1. amorphous InGaZnO4 generated with a cooling rate of 270 K/ps, In atom (neighbours O at 2.03, 2.13, 2.14, 2.14 and 2.59 Å; nearest metal In at 3.15 Å; 5.29 Å from the defect) at an O vacancy holding one H (charge 0; as H on metal; the missing O was bonded to 2 In, 1 Ga and 1 Zn; nearest metals Ga at 1.8 Å, Zn at 1.8 Å, In at 2.3 Å, In at 3.5 Å and In at 3.6 Å): LAK on r2SCAN geometries (remark: not checked against measurements; a learned potential made the glass; the isotropic part lacks core polarization; this form is never the stable one in HSE06) isotropic ¹¹⁵In HFCC 223 MHz, principal value of A(¹¹⁵In) with the smallest magnitude 202 MHz, intermediate-magnitude principal value of the ¹¹⁵In hyperfine tensor 205 MHz, strongest principal hyperfine coupling to the indium-115 nucleus 261 MHz